{"compound": "RuCl(CO)₃(ads) on RuAl(100) with Al termination", "method": "rev-vdW-DF2", "remark": "some starts fell apart, so it may be short-lived", "nearest surface Al distance from adsorbate Ru [Å]": 2.47, "shortest bond from adsorbate Ru to surface Ru [Å]": 3.12, "nearest surface Ru distance from adsorbate C [Å]": 2.10, "nearest surface Al distance from adsorbate C [Å]": 2.13, "nearest surface Al distance from adsorbate O [Å]": 2.05, "nearest surface Al distance from adsorbate Cl [Å]": 2.28}